Simulation summary

formula  space group  case  method  result
tetragonal Rb2MgGeTe4  #121  -0.8% equibiaxial strain in (100)  GLLB-SC  calculated lowest direct bandgap 1.882 eV
Li2InBS4  I-4  -  AFQMC  E_coh 4.029 eV atom⁻¹